Crystal & Space group & Functional & Result \\
\hline
orthorhombic Mg1 N2 Ta1 & Cmcm & r2SCAN & magnetic moment 0.00 μ_B/atom \\
tetragonal Al2 Ga1 Ni4 & I4/mmm & r2SCAN & modulus of rigidity 51 GPa; Young modulus 139 GPa \\
rhombohedral Bi1 Cu2 In1 Te4 & R$\bar{3}$m & r2SCAN+rVV10 & ΔE$_f$ -0.14 eV/atom \\
Ga3Te2 & R3m & r2SCAN+rVV10 & volume per atom 34.0 Å^3/atom \\